WC-type NbN in P-6m2, (11-20) surface, 8.8 Å film by DFT-PBE => density of states within about 0.2 eV of the Fermi level 0.539 states/eV per atom
platinum germanide (PtGe), (010) slab, roughly 7 angstroms thick by WC => density of states within about 0.2 eV of the Fermi level 0.426 states/eV per atom
epsilon-TaN(10-10) surface in P-62m, film 16.4 angstroms in thickness by DFT-PBEsol => density of states within about 0.2 eV of the Fermi level 0.235 states/eV per atom
aluminum niobium telluride (AlNbTe4) in P2/m by DFT (LDA) => density of states within about 0.2 eV of the Fermi level 0.422 states/eV per atom
tungsten titanium oxide (WTiO4) in I-4m2 by DFT-PBE => density of states within about 0.2 eV of the Fermi level 0.340 states/eV per atom
ordered Zr0.5Ti0.5Si(010) surface in Pmn21, film 6.8 angstroms in thickness by DFT-r2SCAN => density of states within about 0.2 eV of the Fermi level 0.462 states/eV per atom
CuPt-ordered GaAs0.5Sb0.5(11-20) surface in R3m, film 6.2 angstroms in thickness by DFT-PBEsol (remark: doubtful) => density of states within about 0.2 eV of the Fermi level 0.076 states/eV per atom
Ag, (111) film, about 7 Å thick, with Co for the outermost Ag by DFT-PBE (remark: doubtful) => density of states within about 0.2 eV of the Fermi level 1.850 states/eV per atom
ordered PtS0.5Te0.5 in R3m, two-dimensional crystal, 2-layer by DFT (LDA) => density of states within about 0.2 eV of the Fermi level 0.516 states/eV per atom
MnP-type PtSi(100) surface, film 11.2 angstroms in thickness by DFT-PBEsol => density of states within about 0.2 eV of the Fermi level 0.280 states/eV per atom
Pt in Fm-3m, (001) surface, 15.9 Å film by DFT-PBE => density of states within about 0.2 eV of the Fermi level 1.984 states/eV per atom
yttrium scandium nitride (YSc2N3) in P-3m1, (10-10) slab, film 5.6 angstroms in thickness by DFT (LDA) => density of states within about 0.2 eV of the Fermi level 0.434 states/eV per atom
Co in Fm-3m, (001) surface, 3.5 Å film by PW91 => density of states within about 0.2 eV of the Fermi level 1.147 states/eV per atom, spin polarisation near the Fermi level -72.09 %, largest spin moment on one atom 1.789 μB
ThRhSi3 in I4mm, (100) surface, 6.4 Å film by r2SCAN+SOC => density of states within about 0.2 eV of the Fermi level 0.490 states/eV per atom
trigonal BaSi2(11-20) surface, film 8.2 angstroms in thickness by DFT-PBE => density of states within about 0.2 eV of the Fermi level 0.332 states/eV per atom
TiAl3-type Pt3V by DFT-PBEsol => density of states within about 0.2 eV of the Fermi level 0.925 states/eV per atom, mean Fermi velocity 3.089 10⁵ m/s, spin polarisation near the Fermi level 27.73 %, largest spin moment on one atom 0.512 μB; vs experiment: Pt3V (phase not stated): ordered moment 1 μB (for V, 1.7 K, atomically ordered)
ordered Ni2Ge0.5Si0.5(100) surface in Pmn21, film 7.5 angstroms in thickness by DFT-PBEsol => density of states within about 0.2 eV of the Fermi level 0.666 states/eV per atom
titanium tungsten carbide (TiWC) in P3m1 by DFT (LDA) => density of states within about 0.2 eV of the Fermi level 0.369 states/eV per atom, mean Fermi velocity 2.157 10⁵ m/s
intermetallic TiRe, (010) slab, slab thickness ca. 9 Å, Miller indices {110} referred to the underlying cubic lattice by DFT (LDA) => density of states within about 0.2 eV of the Fermi level 1.201 states/eV per atom
vanadium oxide (VO2), (100) slab, roughly 9 angstroms thick by DFT-PBE => density of states within about 0.2 eV of the Fermi level 0.402 states/eV per atom, spin polarisation near the Fermi level 97.68 %, largest spin moment on one atom 1.075 μB
B33 ZrNi in Cmcm, (001) surface, 4.0 Å film by DFT-PBEsol => density of states within about 0.2 eV of the Fermi level 1.055 states/eV per atom
barium strontium ruthenium oxide (BaSrRuO4) in I4mm, (100) slab, film 3.9 angstroms in thickness by PW91 => density of states within about 0.2 eV of the Fermi level 0.699 states/eV per atom
ordered Sn0.25Ge0.75 in P3m1 by DFT (LDA) => density of states within about 0.2 eV of the Fermi level 0.085 states/eV per atom
intermetallic NiCuAl(11-20) surface in P3m1, film 5.3 angstroms in thickness by DFT-r2SCAN => density of states within about 0.2 eV of the Fermi level 0.515 states/eV per atom
intermetallic GaHg(001) surface in P213, film 8.6 angstroms in thickness by DFT-PBE (remark: doubtful) => density of states within about 0.2 eV of the Fermi level 0.277 states/eV per atom
Hf2RuNi in Fm-3m, (110) surface, 4.5 Å film by DFT-PBE => density of states within about 0.2 eV of the Fermi level 0.786 states/eV per atom
iridium platinum silicide (IrPtSi2) in P21/m, (010) slab, film 7.1 angstroms in thickness by DFT-r2SCAN => density of states within about 0.2 eV of the Fermi level 0.413 states/eV per atom
HfTiSe4 in C2/m, sheet, 1 layer by DFT (LDA) => density of states within about 0.2 eV of the Fermi level 0.210 states/eV per atom
TiMoN in Imma, (110) surface, 7.4 Å film by DFT (LDA) => density of states within about 0.2 eV of the Fermi level 0.691 states/eV per atom
intermetallic AuGa, (001) slab, thickness ~13 Å, Al replacing the outermost Ga atoms by DFT (LDA) => density of states within about 0.2 eV of the Fermi level 0.341 states/eV per atom
platinum nickel silicide (PtNiSi2) in P4mm by DFT-PBE => density of states within about 0.2 eV of the Fermi level 0.245 states/eV per atom, mean Fermi velocity 5.838 10⁵ m/s
Ti2Hf2CN3(11-20) surface in R-3m, film 4.7 angstroms in thickness by DFT-PBE => density of states within about 0.2 eV of the Fermi level 0.541 states/eV per atom